First-principles data

Task: estimate the OFR2 result for HfTiTe4 (space group Imma).
Answer: density of states within about 0.4 eV of the Fermi energy 0.385 states/eV per atom